r2SCAN meta-GGA gives Y3AgC [Pnma] an Y 4d orbital occupancy per atom of 1.9, a mean energy of the filled yttrium 4d states measured from the Fermi level of -1.74 eV, an Ag 4d orbital occupancy per atom of 9.7, a mean energy of the filled silver 4d states measured from the Fermi level of -5.15 eV, a C 2p orbital occupancy per atom of 3.4 and a mean energy of the filled carbon 2p states measured from the Fermi level of -2.03 eV. r²SCAN+U gives SrCaCuO₃ [C2/m, #12] a magnitude of the Ca quadrupole coupling constant of 0.756 MHz, a maximum calcium nuclear quadrupole resonance (NQR) frequency of 0.159 MHz, an EFG Vzz (Cu) of 0.53 ×10²¹ V/m², a Cu quadrupolar asymmetry parameter ηQ of 0.65, a magnitude of the Cu quadrupole coupling constant of 2.81 MHz and a maximum copper nuclear quadrupole resonance (NQR) frequency of 1.50 MHz. r2SCAN meta-GGA gives KTP-type thallium titanyl phosphate a bulk-to-shear modulus ratio of 1.69, a P-wave velocity VP of 5.44 km/s, a transverse speed of sound of 3.13 km/s, an average elastic wave velocity vm of 3.47 km/s, a Debye temperature of 430 K and a κ_min of 1.1 W/m·K. r2SCAN meta-GGA gives CaY₂Al₂ [P4/mbm, #127] an enthalpy of formation of -0.33 eV atom⁻¹. r²SCAN+U gives La₅Mo₂O₁₂ [P1, #1] a bulk-to-shear modulus ratio of 2.67, a P-wave velocity VP of 5.79 km/s, a transverse speed of sound of 2.89 km/s, an average elastic wave velocity vm of 3.25 km/s, a Debye temperature of 387 K and a κ_min of 1.0 W/m·K. r2SCAN meta-GGA gives Rb₅Au₂Te [I4/mcm, #140] a Rb 4p orbital occupancy per atom of 6.0, a mean energy of the filled rubidium 4p states measured from the Fermi level of -13.42 eV, an Au 5d orbital occupancy per atom of 9.9, a mean energy of the filled gold 5d states measured from the Fermi level of -4.40 eV, a Te 5s orbital occupancy per atom of 1.9 and a mean energy of the filled tellurium 5s states measured from the Fermi level of -11.08 eV. r²SCAN+rVV10 predicts that SrHfBi₃ [Pbcm, #57] has a magnitude of the Hf quadrupole coupling constant of 1255 MHz and a maximum hafnium nuclear quadrupole resonance (NQR) frequency of 269 MHz. r2SCAN meta-GGA gives Ta₆V₃Co₃C₂ [Imm2, #44] a DOS at EF with SOC of 0.63 per eV per atom and an E_coh (SOC) of 6.69 eV atom⁻¹.